DFT results

At the DFT-r2SCAN level, SrPbIn2Al2Te8 (P422) shows a bulk modulus of 26 GPa.